- TiW(111) [Fd-3m] [bcc (111)] covered by LuRh2(111) [Fd-3m]: r2SCAN+rVV10 separation work 5.41 J/m², shortest distance across the interface 2.34 Å, Φ(LuRh2) − Φ(TiW) 1.91 eV